First-principles data

At the DFT-PBEsol level, the (110) face of RhPt4Al5 in P4/m, #83 (9.5 Å thick film) shows a density of states N(E) averaged over approximately E_F ± 0.2 eV of 0.450 states/eV per atom.